First-principles data

adsorbate-free Pd(111), surface Pd atom (bonded to H and 9 Pd; level with the adsorbate-free surface's top heavy atom; one of 6 alike) beside reacted AsH3 (split into As (on Pd) and 3 × H (on Pd)), adsorbed at an areal density of 0.95/nm² / r²SCAN on r²SCAN+rVV10 geometries (remark: other products may be lower) / Bader charge of Pd (ground state): 0.00 e / Bader charge of Pd (with the core hole, counting its charge): 0.19 e / range of the initial-state Pd 3d5/2 shifts over the like atoms (highest less lowest): 0.06 eV